- InAlPSb (Pmm2), -3% biaxial strain in the (001) plane, other dimensions held: HSE computed smallest valence-to-conduction band gap at the same k-point 0.962 eV
- InGaAl2P3As (Cm): DFT-LDA formation energy -0.4 eV/atom
- B3N2P (Imm2), +1.2% biaxial strain in the (100) plane: evGW0@r2SCAN computed smallest valence-to-conduction band gap at the same k-point 1.724 eV
- Mg4SSe2Te (R3m): GGA-PBEsol volume 27 Å³ per atom
- RbCsI2O6 (Pm): GGA-PBEsol ρ 5.013 g/cm3, mean NN distance 2.086 Å, cell length a 4.524 Å, b-axis lattice constant 6.435 Å, lattice constant c 6.465 Å, β angle of the conventional unit cell 90.47 degrees
- ScAgHfS4 (Imma): PET-OMAD-S (machine-learned potential) (remark: without LO-TO splitting) highest optical phonon frequency at Γ 360 1/cm
- MgTaPt2 (Pmm2): r2SCAN-L volume 16 Å³ per atom
- HgZn4Te5 (Imm2): PET-OMAD-S (machine-learned potential) isotropic shear modulus μ (Hill approximation) 19.63 GPa, Hill Young's modulus EH 51.65 GPa, Poisson's ratio from the Hill-averaged bulk and shear moduli 0.315, longitudinal sound velocity vl (polycrystalline) 3.412 km/s, vt (polycrystal) 1.772 km/s, Debye temperature from elastic constants 191.7 K
- SrIn2SnO6 (R-3): DFT-LDA volume 15 Å³ per atom
- Au3Rh (Pm-3m): r²SCAN formation energy 0.2 eV/atom
- RbSr2O6I (R-3): r²SCAN cell length a 6.297 Å, lattice constant c 14.43 Å, ρ 4.862 g/cm3, mean NN distance 2.092 Å, average distance from Sr to its 6 nearest neighbors 2.577 Å
- Zr2AgIn (P4/mmm): r2SCAN+rVV10 formation energy -0.2 eV/atom
- RbAg3Te2 (P-3m1): rMS-RPBEl computed smallest valence-to-conduction band gap at the same k-point 2.369 eV
- GaAl5PAs5 (P3m1), +2.4% biaxial strain in the (0001) plane: GFN1-xTB (tight binding) strain energy Es 10.54 meV/atom, mean biaxial stress (tension positive) 3.050 GPa
- BaHOCl (P63mc): GGA-PBEsol static relative permittivity 7
- Ir4Bi4SeS3 (R3): PET-MAD-S 1.6 (machine-learned potential) bulk modulus K 131 GPa